Calculated properties

1. KCu4S3 (P4/mmm, no. 123), (102)-oriented surface: r²SCAN work function 4.7 eV